First-principles data

crystal, case, method, "chlorine-aluminum distance in the transition-state geometry, for the bond that forms [angstrom]", "germanium-fluorine distance in the transition-state geometry, for the bond that forms [angstrom]", "germanium-chlorine distance in the transition-state geometry, for the bond that breaks [angstrom]", "fluorine-aluminum distance in the transition-state geometry, for the bond that breaks [angstrom]", lower bound on the magnitude of the transition-state imaginary frequency [cm-1]
fluorinated α-Al₂O₃ (0001) surface with an F coverage of 15.3 nm⁻², "ligand transfer F* + GeCl4 → Cl* + GeFCl3, which hands Cl to a top Al atom (originally bonded to 3 O and 3 F), 1.37 nm² surface cell", r2SCAN+rVV10, 2.21, 1.94, 2.60, 1.86, 94